Simulation summary

When an O atom (bonded to C and Hf; one of 4 alike) of gaseous tetraisopropoxohafnium (Hf(OiPr)4) (molecule in vacuo) is calculated with r2SCAN ΔSCF on r2SCAN+rVV10 geometries (remark: its lab check passed, but lacked some of these elements), the core-level O 1s binding energy (from the vacuum level, calibrated to one measured line) is 536.40 eV, the core-level O 1s binding-energy shift (relative to O bonded to 2 H in gaseous H2O) is -3.50 eV, the initial-state part of the O 1s shift (relative to O bonded to 2 H in gaseous H2O) is -0.90 eV and the final-state (screening) part of the O 1s shift (relative to O bonded to 2 H in gaseous H2O) is -2.60 eV.
When a ruthenium interstitial defect in wurtzite aluminium nitride (P6_3mc, hexagonal) is calculated with DD-RSH-CAM (remark: a lower state may be missing; not converged with the cell's size; less sure for a partly filled d or f shell; this method missed its lab check), the transition level above valence band (-1/-2) is 5.66 eV and the transition level below conduction band (-1/-2) is 0.73 eV.
We ran r2SCAN+rVV10 on the reaction H* + H* → H2(g) (recombinative desorption) at neighbouring atoms of two dimers in one row (Si-H and Si-H) on H-covered Si(001)-2×1, with one C atom just under the site (2.36 nm² cell) and found that its zero-point correction to the activation barrier is -0.15 eV and its zero-point correction to the reaction energy (to the separated products) is -0.17 eV.
We ran r2SCAN+rVV10//rev-vdW-DF2 on the conversion of adsorbed CHCHCHCHC(CH)O and adsorbed oxygen into adsorbed CHCHCHCHC(C)O and adsorbed OH on Ir(211) (remark: not checked against measurements) and found that its reaction energy (each species adsorbed separately) is 0.16 eV.
We ran transition-state theory on rev-vdW-DF2//r2SCAN+rVV10 (no better than guessing on published processes) on the initial uptake of tetrakis(dimethylamido)hafnium after the inhibitor trimethoxy(propyl)silane (100 Pa; a full layer wherever it stays) on uncovered W(110) compared with a SiOCH surrogate, methylated amorphous SiO2 carrying 2.8 Si-bound CH3 and 1.4 OH per nm² (10 Pa precursor partial pressure) (remark: this method missed its lab check on sticking probabilities; first steps on ideal surfaces, not a film's selectivity; one patch of a glass that a learned potential made; the slab may have a lower form; this approach missed its lab check on selectivity) and found that its log10 of the uptake rate on W(110) over that on SiOCH (150 °C) is -18.8.
We ran rev-vdW-DF2 on Al-terminated θ-CuAl2(001) with adsorbed cyclo[CH2CH2CH2CH2CH2CH2CH2CH2] and found that its longest C-C bond length within the adsorbate is 1.54 Å.
In the lab, LiPb (Pm-3m) shows a = 3.52 Å (CsCl type). When CsCl-type LiPb is calculated with GGA-PBEsol (remark: the lattice has imaginary phonons at 295 K in one or more functionals), the lattice constant a is 3.5122 Å.
We ran DD-RSH-CAM on interstitial W in YAG (Y3Al5O12) (Ia-3d) (remark: a lower state may be missing; spin-orbit coupling matters here, and is left out; less sure for a partly filled d or f shell; the host's gap may be too wide; this method missed its lab check) and found that its transition level above valence band (+2/0) is 6.35 eV and its transition level below conduction band (+2/0) is 1.73 eV.
When the reaction SnH2* → Sn* + H2(g) (elimination from an adsorbed fragment; the group's H leaves with one of its own H atoms) bridging neighbouring atoms of two dimers in one row (Ge and Ge) on otherwise clean Si(001)-2×1, with its top layer of Ge (2.36 nm² cell) is calculated with HSE06-D3(BJ)//r2SCAN+rVV10 (remark: not checked against measurements; the surface rearranged as it relaxed), the desorption energy of the gaseous product is 0.12 eV.
When the molecular N2 interstitial defect in amorphous InZnO (In/Zn = 1/3) (electron chemical potential at the CBM, N2 gas reservoir) is calculated with HISS (remark: a learned potential made the glass; not checked against measurements; without dispersion), the standard deviation over sites beside voids of the formation energy (charge 0) is 0.46 eV.
When the gas-phase reaction Pb(OEt)4 → Pb(OEt)3 + OEt is calculated with ωB97M(2)//PBE0-D3(BJ) (remark: not checked against measurements), the bond dissociation enthalpy at 298 K is 201.8 kJ/mol.
We ran HSE on a tantalum interstitial defect in hafnium dioxide (Pca2_1, orthorhombic) (remark: a lower state may be missing; a further charge may be stable; this method missed its lab check) and found that its highest stable charge is 5 e and its lowest stable charge is -1 e.
We ran PBE0-D3(BJ)//ωB97X-D3(BJ) on the gas-phase oxidative-addition pathway from CuI + NH3 to CuH(NH2)I (remark: the same calculation in ωB97M-V missed its lab check on transition metals' reaction enthalpies; a species has a lower, rearranged form; a species is a high-lying triplet, not what would really form) and found that its reaction enthalpy at 298 K is 197.2 kJ/mol.
When an isolated Zr⁰–Cd⁰ atom pair (lowest electronic state found, head-on collision, vs. center-of-mass energy) is calculated with scalar-relativistic Hartree-Fock (remark: not checked against measurements), the distance of closest approach (at 1000 eV) is 0.692 Å and the distance of closest approach (at 3000 eV) is 0.488 Å.
When an O atom (bonded to 2 In and 1 Ga; 3.98 Å from the defect) at an O vacancy holding one H (charge +1; as H on metal; the missing O was bonded to 1 In and 2 Ga; nearest metals Ga at 2.1 Å, In at 2.3 Å, Ga at 2.7 Å, Ga at 3.3 Å and In at 3.5 Å) in amorphous InGaO_x (In/Ga = 3/1) is calculated with r²SCAN (remark: not checked against measurements; a learned potential made the glass; without the cell's charged background, about 0.2 eV higher per unit of positive charge; with the core hole its sign may differ), the initial-state O 1s binding-energy shift (relative to its element's mean in the defect-free film) is -0.34 eV and the initial-state O 1s binding-energy shift (relative to the same atom without the defect) is -0.03 eV.
We ran HSE06 on r2SCAN geometries on a Ga atom (bonded to 5 O at 1.89 to 2.09 Å) in a-InGaZnO4 (cooling rate 270 K/ps) (defect-free, melt-quenched sample 4) (remark: such values missed their lab check; a learned potential made the glass) and found that its quadrupole coupling C_Q of ⁷¹Ga is 16.6 MHz.